First-principles data

When Mn4FeRh5 (P4/mmm, No. 123) is calculated with r²SCAN, the Mn 3d projected DOS at the Fermi level (states/eV per Mn atom) is 0.51, the Fe 3d projected DOS at the Fermi level (states/eV per Fe atom) is 0.10 and the Rh 4d projected DOS at the Fermi level (states/eV per Rh atom) is 0.64.

When MnFe3B4 (Pm) is calculated with r²SCAN, the magnetic polarization J is 1.52 T and the electron spin polarisation at εF is -22 %.

We ran r²SCAN on La3RuGe2 (Pnma) and found that its germanium 4s occupation number per atom is 1.4, its EF-referenced center of mass of the occupied Ge 4s partial DOS is -7.98 eV, its germanium 4p occupation number per atom is 2.9 and its EF-referenced center of mass of the occupied Ge 4p partial DOS is -1.81 eV.

We ran r²SCAN on Cr2As (P-62m, No. 189) and found that its rigidity modulus is 52.5 GPa, its elastic modulus is 132 GPa, its ν is 0.26, its volumetric mass density is 6.50 g/cm³, its modulus of hydrostatic compression is 89.7 GPa and its universal elastic anisotropy (AU) is 0.26. As measured, Cr2As (tetragonal, P4/nmm) has a density of 7.04 g/cm³ (298 K).

When NaAgZrTe3 (P2_1/m, No. 11) is calculated with r2SCAN+rVV10 shifted to the HSE06 gap, the refractive index in the long-wavelength limit is 3.38, the high-frequency relative permittivity is 11.4, the real refractive index (589 nm) is 3.87, the zero-frequency electronic birefringence Δn(0) is 0.499, the refractive-index anisotropy at 589 nm is 0.657 and the E_onset (direct absorption, α = 1/μm) is 0.92 eV.

We ran r2SCAN+rVV10 on Hf3Te4S2 (P3m1, No. 156) and found that its hafnium 5d occupation number per atom is 2.8, its tellurium 5s occupation number per atom is 1.8, its EF-referenced center of mass of the occupied Te 5s partial DOS is -11.37 eV, its tellurium 5p occupation number per atom is 4.3, its EF-referenced center of mass of the occupied Te 5p partial DOS is -2.90 eV and its sulfur 3p occupation number per atom is 4.6.

We ran r2SCAN+U on CuRuTeO6 (C2/c) and found that its maximum spin moment within an atomic sphere is 1.03 Bohr magnetons and its ΔE (lowest non-altermagnetic order minus lowest altermagnetic order) is -0.5 meV per magnetic atom.

When YZnNpO6 (P-31c) is calculated with HSE06, the calculated band gap is 2.85 eV.

We ran r²SCAN on SrPdZn2Sn (Imm2, No. 44) and found that its plasma energy ħω_p is 4.80 eV, its root mean square (RMS) electron velocity on the Fermi surface is 7.30 ×10⁵ m/s, its ρ0λ product is 17.1 ×10⁻¹⁶ Ω m², its plasma frequency along the direction where it is lowest is 4.56 eV, its largest principal plasma frequency is 4.94 eV and its ρλ product along the best axis is 15.6 ×10⁻¹⁶ Ω m².

When β-Cd2(OH)3Cl is calculated with r²SCAN, the c-axis electron effective mass is 0.38 m0, the electron effective mass along [100] is 0.39 m0 and the effective mass of electrons along the crystallographic b axis is 0.39 m0.

When Rb2NaMnBr6 (Fm-3m, No. 225) is calculated with r2SCAN+U+rVV10, the mean atomic volume is 30.9 Å³ per atom.

We ran HSE06 on MnIn2Br6Cl2 (C2/m, No. 12) and found that its maximum absolute local magnetic moment on Mn (atomic-sphere integration) is 4.51 Bohr magnetons.